{"compound": "amorphous-phase HfO2", "system": "reaction Hf-O + H2 → Hf-H + H-O of one molecule with one Hf-O bond, for one 2 Å Hf–O linkage taken as typical, its attacked Hf having 5 bonds to O and its outgoing O bridging 4 Hf at 102°, 108° and 123° to the linkage", "method": "r2SCAN on r2SCAN+rVV10 geometries", "remark": "barely checked against measurements; a learned potential made the glass; other bonds change too; probably about 0.2 eV too low, to judge by coupled cluster on molecules; the search is unsure in glasses with a metal; includes the molecule's move from another atom, where it may react more easily; the attacked bond doesn't fully break; a higher saddle may lie on the way", "reaction barrier measured from the molecule's most stable state beside the bond [eV]": 0.74}
{"compound": "IGZO (InGaZnO4)", "space_group": "P2/m, no. 10", "system": "Va(O), cation-ordered structure, O site coordinated by 3 In + 1 Zn, average distance 2.12 Å, total magnetic moment 1 μB for q = +1 and 0 μB for q = 0, metastable configuration for q = 0", "method": "HISS", "remark": "one charge is never the lowest (negative U); one vibration describes it poorly; such barriers missed their lab check, and real ones can be far lower", "classical barrier for electron capture at charge state +1 (configuration-coordinate diagram) [eV]": 0.01, "Marcus barrier height for electron trapping at the defect with charge +1 [eV]": 0.02, "ΔE_b for hole capture, q = 0 (classical, from potential energy curves along the configuration coordinate) [eV]": 0.84, "activation barrier for capture of a hole at charge 0, Marcus model [eV]": 0.82}
{"compound": "gaseous SiMe2(OMe)", "system": "name: methoxodimethylsilicon", "method": "ωB97M-V//ωB97X-D3(BJ)", "contribution of silicon 3p atomic orbitals to the molecular orbital holding the excess electron in the relaxed anion [%]": 52, "contribution of silicon 3s atomic orbitals to the molecular orbital holding the excess electron in the relaxed anion [%]": 21, "contribution of hydrogen 1s atomic orbitals to the molecular orbital holding the excess electron in the relaxed anion [%]": 7, "contribution of oxygen 2p atomic orbitals to the molecular orbital holding the excess electron in the relaxed anion [%]": 7, "contribution of carbon 2p atomic orbitals to the molecular orbital holding the excess electron in the relaxed anion [%]": 6, "proportion of the added electron's orbital lying outside the occupied shells of the free atoms at the optimized anion geometry [%]": 5}
{"compound": "amorphous Si3N4 surface with 4.3 NH2 nm⁻² and 4.3 NH nm⁻²", "system": "RuO4 adsorbed on a full inhibitor layer of methanesulfonic acid (bound by MeSO3H + NH2* → CH3SO3* + NH3; 3.4 per nm²), A = 1.16 nm² per cell", "method": "r2SCAN+rVV10", "remark": "one patch of a glass that a learned potential made; the slab has a lower form", "nearest-neighbour distance from the molecule's Ru to inhibitor O [Å]": 2.82, "elevation of the precursor's Ru above the highest non-hydrogen atom of the undisturbed layer [Å]": 0.4, "net Bader charge on the adsorbed molecule [e]": -0.05}
{"compound": "bare AlN(10-10)", "system": "Cl atom (bonded to Mo) of intact adsorbed MoO2Cl2, coverage 1.08 per nm²", "method": "PBEsol ΔSCF on r2SCAN+rVV10 geometries", "remark": "not checked against measurements; partly dissociated, with a bond stretched by over 18%; at best metastable, as a reacted form is lower; less sure, as electrons probably drifted into a level that the hole pulls down", "Cl 2p3/2 core-level shift with respect to Mo-bound Cl in gaseous MoO2Cl2 [eV]": -2.45}
{"compound": "hydroxylated m-ZrO2(-111) with 4.5 bridging OH/nm²", "system": "reaction O-H* + MoO2Cl2 → O-MoO2Cl* + HCl, A = 1.33 nm² per cell", "method": "optB88-vdW//r2SCAN+rVV10", "remark": "r2SCAN+rVV10 missed its lab check on barriers; a higher saddle may lie on the way; includes a rearrangement of the surface; the saddle covers only part of the step", "transition-state energy relative to the adsorbed state [eV]": 0.52}
{"compound": "CeO2", "space_group": "Fm-3m", "system": "fluorite-type structure, in shear on (001) along [110], other stresses relaxed", "method": "DFT-r2SCAN", "remark": "not checked against measurements; in r2SCAN an instability sets in before the peak", "shear strain (engineering) at peak stress [%]": 29.8}
{"compound": "clean Si0.5Ge0.5(001)-2×1", "system": "band of the rock of GeH3 bonded to Si (mixed with the motion of the slab's own bonds; 2 modes per cell) at the reacting site after the step GeH4(g) → GeH3* + H* (at the two atoms of one dimer (bare Si and bare Si)), 2.5 nm² cell", "method": "rev-vdW-DF2", "remark": "not checked against measurements; the product may have lower forms", "infrared band strength per cell for out-of-plane polarisation [km/mol]": 1.0}
{"compound": "gaseous CuCp(thf)⁺", "system": "doublet, cation of: (cyclopentadienyl)(tetrahydrofuran)copper", "method": "ωB97X-D3(BJ)", "minimum center–ligand bond length r(Cu–C) [Å]": 2.190, "maximum Cu–C distance (central atom to ligand) [Å]": 2.262, "distance between the copper and oxygen atoms [Å]": 1.908, "Cp(centroid)–Cu–O [°]": 175}
{"compound": "isolated Cu adatom at an Sn-alloyed close-packed step edge on Cu(100) (Sn in alternate edge sites)", "method": "DFT-PBEsol", "remark": "the adatom is metastable, as it's lower once it enters or rearranges the surface; the added element's arrangement is assumed", "E(step foot) − E(terrace) [eV]": -0.416}
{"compound": "2H-MoTe2", "space_group": "P63/mmc", "system": "N on Te's site", "method": "r2SCAN+rVV10", "nitrogen Bader net charge at a total defect charge of 0 [e]": -1.21, "nitrogen Bader net charge at a total defect charge of -1 [e]": -1.23}
{"compound": "gaseous triphenylbismuth (BiPh3)", "system": "C atom (bonded to H and 2 C; the 2nd highest in binding energy of 3 such; one of 6 alike), free molecule", "method": "RPBE ΔSCF on r2SCAN+rVV10 geometries", "remark": "its lab check passed, but lacked some of these elements", "vacuum-referenced C 1s core-level binding energy calibrated against one experimental peak [eV]": 289.78, "C 1s CLS relative to C coordinated to 4 H in an isolated CH4 molecule [eV]": -1.06}
{"compound": "isolated neutral Se–Zr diatomic system", "system": "lowest electronic state found, head-on collision, vs. center-of-mass energy", "method": "scalar-relativistic PBE0", "remark": "not checked against measurements", "distance of closest approach r_0 at E = 1000 eV [Å]": 0.622, "distance of closest approach r_0 at E = 3000 eV [Å]": 0.4443}
{"compound": "bare W(110) slab", "system": "C atom (in C4F3; bonded to F and C, and to 2 W of the surface) of reacted hexafluorobutadiene (split into 3 × F (on W) and C4F3 (on W)), surface concentration Γ = 0.88 nm⁻²", "method": "r2SCAN ΔSCF on r2SCAN+rVV10 geometries", "remark": "its lab check passed, but had no case like this; other products may be lower", "binding energy of the C 1s photoemission line (zero at the Fermi level, calibrated using one measured line) [eV]": 285.29}
{"compound": "gaseous Ge(SiMe3)Cl3", "system": "name: trichloro(trimethylsilyl)germane", "method": "PBE0-D3(BJ)//ωB97X-D3(BJ)", "ionization energy without geometry relaxation [eV]": 9.66}
{"compound": "e + NFBr2 → Br + NFBr+ + 2e (dissociative ionization, gas phase)", "method": "ωB97M-V//ωB97X-D3(BJ)", "remark": "not checked against measurements", "E_th (thermochemical, 0 K) [eV]": 11.45}
{"compound": "O vacancy in the vicinity of the a-InGaZnO4/a-Al2O3 interface", "system": "at a depth of 2.5 Å in amorphous InGaZnO4 from interface 2", "method": "TASK", "remark": "one site in one model; a metastable level in HSE06; the glass itself may hold the carrier; a nearby site is lower; a lower state of another sort isn't counted; the same calculation in HSE06 missed its lab check", "(+1/0) charge transition level above the VBM of amorphous InGaZnO4 [eV]": 0.82}
{"compound": "gas-phase ion-pair dissociation e⁻ + RhBr(CO) → Rh(CO)⁺ + Br⁻ + e⁻", "method": "CCSD(T)//ωB97X-D3(BJ)", "remark": "not checked against measurements", "E_th (thermochemical, 0 K) [eV]": 7.36}
{"compound": "gas-phase dissociative electron attachment e⁻ + BHEt → BH⁻ + C2H5", "method": "r2SCAN-D4//ωB97X-D3(BJ)", "remark": "not checked against measurements", "E_th (thermochemical, 0 K) [eV]": 3.20}
{"compound": "acid hydrolysis of the Si–Si bond in the silicon cluster model SiH(SiH3)2-SiH3 by H3O⁺ in aqueous solution", "system": "reactants plus 3 explicit H2O, etchant conc. 1 M, direct non-adduct route", "method": "ωB97M-V/SMD//B3LYP-D4", "remark": "this method missed its lab check; probably too high, as the hydronium must stay beside the bond", "gas-phase ΔE_el part of the activation Gibbs energy at 25 °C [kJ/mol]": 165.4, "implicit solvation contribution to the free energy barrier at 25 °C [kJ/mol]": -33.1, "zero-point vibrational energy (ZPVE) contribution to the Gibbs energy of activation at 25 °C [kJ/mol]": -1.4, "thermal enthalpy part of the Gibbs energy barrier at 25 °C [kJ/mol]": -5.0, "entropic component of the activation free energy (−TΔS, 25 °C) [kJ/mol]": 64.4}
{"compound": "Rh(CH2CHCH2)(CO)2* → Rh(CO)2* + CH2CHCH2* reaction on silicon-terminated MnP-type RhSi(011) (axes b < a < c)", "method": "r2SCAN+rVV10//rev-vdW-DF2", "remark": "the same calculation in rev-vdW-DF2 missed its lab check", "reaction barrier measured from the adsorbed reactant [eV]": 0.16, "TS energy vs. gas-phase reactant [eV]": -2.99}
{"compound": "SiI3N(CH3)2(a) → SiI2N(CH3)2(a) + I(a) on the Si-terminated (10-12) face of TaSi2", "method": "harmonic transition-state theory on r2SCAN+rVV10//rev-vdW-DF2", "remark": "the same calculation in rev-vdW-DF2 missed its lab check on barriers", "log10 k_f(200 °C) in s⁻¹": 9.8, "log10 k_f(300 °C) in s⁻¹": 10.2, "log10 k_f(400 °C) in s⁻¹": 10.4, "log10 of the reaction probability per gas-surface collision at 300 °C": -0.9}
{"compound": "an isolated pair of neutral B and Os atoms", "system": "lowest electronic state found, head-on collision, by centre-of-mass energy", "method": "scalar-relativistic PBE0", "remark": "not checked against measurements; lacks spin-orbit coupling, which matters here", "distance of closest approach r_0 at E = 1 eV [Å]": 1.356, "distance of closest approach r_0 at E = 3 eV [Å]": 1.307, "distance of closest approach r_0 at E = 10 eV [Å]": 1.196, "distance of closest approach r_0 at E = 30 eV [Å]": 1.038, "distance of closest approach r_0 at E = 100 eV [Å]": 0.818, "distance of closest approach r_0 at E = 300 eV [Å]": 0.616}
{"compound": "hydrolysis of the Si–N bond in the silicon nitride cluster model Si(NHSiH3)2F-NHSiH3 by water in aqueous solution", "system": "associative pathway in pure water, 3 extra explicit H2O", "method": "ωB97M-V/SMD//B3LYP-D4", "remark": "this method missed its lab check", "free energy of the pre-reaction complex with respect to the isolated reactants at 25 °C [kJ/mol]": 22.2, "G(TS1) − G(separated reactants) for Si–O formation at 25 °C [kJ/mol]": 41.8, "relative Gibbs energy of intermediate 1 (adduct, 25 °C, separated reactants = 0) [kJ/mol]": 32.6, "ΔG‡ of TS2 (3 H transfers) measured from the separated reactants at 25 °C [kJ/mol]": 68.5, "Gibbs free energy of the second intermediate (adduct) relative to the separated reactants at 25 °C [kJ/mol]": 12.2, "Gibbs energy ΔG of the Si–N bond-breaking transition state TS3 at 25 °C referenced to infinitely separated reactants [kJ/mol]": 12.5}
{"compound": "aqueous [WO(OH)4(H2O)]⁻", "system": "distorted octahedral, doublet", "method": "B3LYP-D4/C-PCM with no outer waters", "W–O distance (terminal oxo) [Å]": 1.738, "W–O distance to the hydroxido ligand [Å]": 2.002, "W–O_w bond distance [Å]": 2.674}
{"compound": "the reaction Ti(CH3CH(CH3)O)* → Ti(CH3C(CH3)O)* + H* on Si-terminated C54-TiSi2(111)", "method": "harmonic transition-state theory on r2SCAN+rVV10//rev-vdW-DF2", "remark": "the same calculation in rev-vdW-DF2 missed its lab check on barriers; the barrier may be too low, as DFT didn't follow the whole path; the saddle is mainly another motion than the bond's breaking", "log10 k_f(200 °C) in s⁻¹": 2.3, "log10 k_f(300 °C) in s⁻¹": 4.2, "log10 k_f(400 °C) in s⁻¹": 5.5, "log10(k_rev/s⁻¹) at 300 °C, per site at unit coverages": 8.7}
{"compound": "SiH3SiHSiH3 on Si-terminated CoSi2(111) with 6.3 preadsorbed CH2CHCH2 per nm²", "system": "in-plane cell area 1.12 nm²", "method": "rev-vdW-DF2", "remark": "this method missed its lab check on clean surfaces; the surface itself rearranges; an adsorbed state may be short-lived; the search may have missed a lower arrangement of the layer", "formation energy referenced to gas-phase SiH4 and H2 [eV]": 1.08}
{"compound": "Ir-Al compound IrAl", "space_group": "Pm-3m, no. 221", "system": "Al(Ir)", "method": "PBEsol + dilute-defect thermodynamics with r2SCAN vibrations", "remark": "not checked against measurements; pairs of vacancies form at almost no cost in this crystal", "log10 of the equilibrium defect concentration per lattice site at 400 °C in the stoichiometric crystal": -22.9, "lg c_d at thermal equilibrium, 400 °C, +0.2 at.% Al off stoichiometry, c_d per lattice site": -21.5, "lg c_d at thermal equilibrium, 400 °C, +0.2 at.% Ir off stoichiometry, c_d per lattice site": -24.2}
{"compound": "monoclinic HfO2 (P21/c) alloyed with Ge at 18.8% of the metal sites", "system": "stress-free, Hf26Ge6O64 SQS supercell, one configuration", "method": "r2SCAN+rVV10", "remark": "the monoclinic phase is strongly distorted", "ECN of Ge": 5.0, "average bond distance of Ge to its bonded neighbors [Å]": 1.872, "ECN of Hf": 6.3, "average bond distance of Hf to its bonded neighbors [Å]": 2.106, "ECN of O": 2.9, "average bond distance of O to its bonded neighbors [Å]": 2.048}
{"compound": "otherwise H-terminated Ge(110)", "system": "reaction Si3H8(g) → Si2H5* + SiH3* (dissociative adsorption) at two bonded surface atoms (bare Ge and bare Ge), A = 1.36 nm² per surface cell", "method": "transition-state theory on rev-vdW-DF2//r2SCAN+rVV10", "remark": "r2SCAN+rVV10 missed its lab check on barriers", "base-10 logarithm of the per-site rate (s⁻¹, per free site) of barrier crossing from the gas at 1 Torr and 300 °C": -4.1, "base-10 logarithm of the per-site rate (s⁻¹, per free site) of barrier crossing from the gas at 1 Torr and 400 °C": -3.5, "base-10 logarithm of the per-site rate (s⁻¹, per free site) of barrier crossing from the gas at 1 Torr and 500 °C": -3.0, "log10 of the rate coefficient in s⁻¹ for crossing the barrier out of the adsorbed state at 300 °C": 4.1, "log10 of the rate coefficient in s⁻¹ for crossing the barrier out of the adsorbed state at 400 °C": 5.2, "log10 of the rate coefficient in s⁻¹ for crossing the barrier out of the adsorbed state at 500 °C": 6.1}
{"compound": "the gas-phase dissociative electron attachment e⁻ + HfCl3(NHMe) → HfCl3⁻ + NHMe", "method": "ωB97M-V//ωB97X-D3(BJ)", "remark": "not checked against measurements", "E_th (thermochemical, 0 K) [eV]": 3.08}
{"compound": "CNH2/Mo(321) adsorption system", "method": "rev-vdW-DF2", "Bader net charge Q_ads [e]": -0.91, "adsorption-induced work function shift Δφ for a surface area of 1.11 nm² per adsorbate [eV]": -0.40, "upper end of the adsorbate's harmonic vibrational spectrum [1/cm]": 3388}